Calculated properties

compound & symmetry & case & theory & remark & result \\
\hline
Li2InSn & Fm-3m & pressure: 8 GPa & DFT-r2SCAN & - & electronic DOS in a window of about ±0.2 eV centered on the Fermi energy 0.217 states/eV per atom \\
Sr2MnFeO6 & Fm-3m & at 5 GPa & DFT-PBEsol & doubtful & electronic DOS in a window of about ±0.2 eV centered on the Fermi energy 0.322 states/eV per atom; spin polarization near the Fermi level 41.62 % \\
MnCoAs4 & P2/m & (001)-plane biaxial strain: -1% & DFT-PBEsol & - & electronic DOS in a window of about ±0.2 eV centered on the Fermi energy 0.390 states/eV per atom; spin polarization near the Fermi level -56.88 %; maximum spin magnetic moment on a single atom 0.595 μB; strain energy 3.337 meV/atom; mean biaxial stress (tension positive) -3.693 GPa \\
rock-salt niobium carbide & Fm-3m & - & DFT-PBE & - & electronic DOS in a window of about ±0.2 eV centered on the Fermi energy 0.362 states/eV per atom; mean magnitude of the group velocity on the Fermi surface 8.192 10⁵ m/s \\
Co2MoVP4 & P-6m2 & +3% uniaxial strain along [0001], other dimensions held & rSCAN & - & electronic DOS in a window of about ±0.2 eV centered on the Fermi energy 0.419 states/eV per atom \\
η-AuSn4 & Ccce & - & DFT-PBEsol & - & electronic DOS in a window of about ±0.2 eV centered on the Fermi energy 0.443 states/eV per atom \\
TiVO3 & R3c & on the lattice of TiAlO3 & DFT-r2SCAN & - & electronic DOS in a window of about ±0.2 eV centered on the Fermi energy 0.546 states/eV per atom; spin polarization near the Fermi level 40.21 %; maximum spin magnetic moment on a single atom 1.225 μB \\
Ni2PdIn3 & Cmmm & - & WC & - & electronic DOS in a window of about ±0.2 eV centered on the Fermi energy 0.507 states/eV per atom \\